Calculations on Sr2CoMnO6 (I4/mmm) with r2SCAN+U yield a resistivity times mean free path along worst axis of 21.0 ×10⁻¹⁶ Ω m² and a spin polarisation of current of 43 %. Calculations on Y$_3$RhIn$_2$Al$_3$ (P$\bar{6}$2m, No. 189) with r²SCAN yield a resistivity times mean free path along worst axis of 28.2 ×10⁻¹⁶ Ω m². With r²SCAN, we obtain for YPd6Ge (P4/mmm) a resistivity times mean free path along worst axis of 24.7 ×10⁻¹⁶ Ω m². With r²SCAN, we obtain for Y$_4$Pd$_2$Zn$_5$ (P2/m, No. 10) a resistivity times mean free path along worst axis of 22.2 ×10⁻¹⁶ Ω m². Calculations on Pd$_3$Pt$_2$Bi$_2$ (C2/m, No. 12) with r²SCAN yield a resistivity times mean free path along worst axis of 17.6 ×10⁻¹⁶ Ω m². Calculations on Y$_2$MgSi$_2$ (P4/mbm, No. 127) with r²SCAN yield a resistivity times mean free path along worst axis of 46.2 ×10⁻¹⁶ Ω m². Calculations on Ti$_4$AuSnN$_2$ (P$\bar{6}$m2, No. 187) with r²SCAN yield a resistivity times mean free path along worst axis of 58.8 ×10⁻¹⁶ Ω m². With r²SCAN, we obtain for Ca$_4$Zn$_3$Si (Pmm2, No. 25) a resistivity times mean free path along worst axis of 71.0 ×10⁻¹⁶ Ω m². With r²SCAN, we obtain for Ti$_5$Si (R32, No. 155) a resistivity times mean free path along worst axis of 24.1 ×10⁻¹⁶ Ω m². Calculations on BaCaAg3 (Cmcm) with r²SCAN yield a resistivity times mean free path along worst axis of 26.5 ×10⁻¹⁶ Ω m². With r²SCAN, we obtain for the Gd-Np-Ru compound GdNpRu2 (P4/mmm) a resistivity times mean free path along worst axis of 13.0 ×10⁻¹⁶ Ω m² and a spin polarisation of current of -25 %. With r²SCAN, we obtain for CaPt$_2$Ga$_2$ (I4/mmm, No. 139) a resistivity times mean free path along worst axis of 18.4 ×10⁻¹⁶ Ω m². With r²SCAN, we obtain for CrRh2 (I4/mmm) a resistivity times mean free path along worst axis of 13.5 ×10⁻¹⁶ Ω m². Calculations on La$_4$Ir$_2$Ge (I$\bar{4}$2d, No. 122) with r²SCAN yield a resistivity times mean free path along worst axis of 55.7 ×10⁻¹⁶ Ω m². Calculations on Y$_5$BiSb$_4$ (R$\bar{3}$m, No. 166) with r2SCAN+rVV10 yield a resistivity times mean free path along worst axis of 76.3 ×10⁻¹⁶ Ω m². With r²SCAN, we obtain for Mg$_2$IrPt (P4/mmm, No. 123) a resistivity times mean free path along worst axis of 13.8 ×10⁻¹⁶ Ω m². Calculations on Cu$_6$Ga (R$\bar{3}$, No. 148) with r²SCAN yield a resistivity times mean free path along worst axis of 8.18 ×10⁻¹⁶ Ω m². Calculations on Sc$_3$Ir$_4$P$_4$ (Immm, No. 71) with r²SCAN yield a resistivity times mean free path along worst axis of 45.0 ×10⁻¹⁶ Ω m². With r²SCAN, we obtain for Fe$_9$Rh$_3$B$_4$ (Pm, No. 6) a resistivity times mean free path along worst axis of 24.5 ×10⁻¹⁶ Ω m² and a spin polarisation of current of 51 %. Calculations on RbPa$_3$S$_6$ (P2$_1$/m, No. 11) with r2SCAN+rVV10 yield a resistivity times mean free path along worst axis of 379 ×10⁻¹⁶ Ω m² and a spin polarisation of current of 100 %. Calculations on LaEu$_2$PdPt$_2$Pb$_3$ (Amm2, No. 38) with r²SCAN yield a resistivity times mean free path along worst axis of 40.0 ×10⁻¹⁶ Ω m². Calculations on La$_3$Au$_4$Ge$_4$ (Immm, No. 71) with r²SCAN yield a resistivity times mean free path along worst axis of 55.5 ×10⁻¹⁶ Ω m². With r²SCAN, we obtain for MnFeAs (P$\bar{6}$2m, No. 189) a resistivity times mean free path along worst axis of 40.0 ×10⁻¹⁶ Ω m². Calculations on Sc$_4$MgCu$_2$Ag (R$\bar{3}$m, No. 166) with r²SCAN yield a resistivity times mean free path along worst axis of 14.7 ×10⁻¹⁶ Ω m².